DFT-PBEsol gives Sc4In3N7 [C2/m] a mean electron mass of 0.52 m_e. DFT-r2SCAN predicts that Ti2NbVSe8 [Pmmm] (remark: doubtful: it includes the strain energy of another functional's geometry) has an energy of formation of -1.0 eV/atom. DFT-PBE predicts that PtVSi [F-43m, No. 216] has a volume of 16 Å³/atom. MACE-MPA-0 (machine-learned potential) gives In5P3Sb2 [Cm] a lowest optical phonon at the zone centre (negative if imaginary) of 43.86 cm⁻¹. DFT-r2SCAN gives SnGe [F-43m, No. 216] (remark: doubtful: it includes the strain energy of another functional's geometry) an energy of formation of 0.0 eV/atom. PET-OMat-S (machine-learned potential) predicts that InAl2Ga3Sb6 [Cm, No. 8] has a volume of 25 Å³/atom. DFT-PBEsol gives ZnYPO [R-3m, No. 166] ((10-10)-plane biaxial strain: +0.8%) a volume of 16 Å³/atom. DFT-PBEsol predicts that MoNbTaP3 [Amm2, No. 38] has a density of states within about 0.2 eV of the Fermi level of 0.339 states/eV per atom.